Computed values

| Formula | Case | Method | Remark | Mo 3d5/2 BE (vs. E_F, one-point calibration to experiment) [eV] | Molybdenum 3d5/2 core-electron binding energy shift (ΔCEBE) from the same level in the substrate [eV] |
|---|---|---|---|---|---|
| pristine molybdenum (110) substrate | surface Mo atom (bonded to 10 Mo, and to N of the adsorbate; 0.1 Å above the adsorbate-free surface's top heavy atom; one of 4 alike) beside reacted Mo(NtBu)2(NMe2)2 (split into C10H24MoN3 (on Mo) and C2H6N (on Mo)), 0.65 nm⁻² coverage | PBEsol ΔSCF on r2SCAN+rVV10 geometries | its lab check passed, but had no case like this; other products may be lower | 227.79 | -0.10 |